Computed values

crystal  symmetry  functional  total magnetic moment per atom [Bohr magnetons per atom]
ZrZnBi2  Pmmn  r²SCAN+rVV10  0.00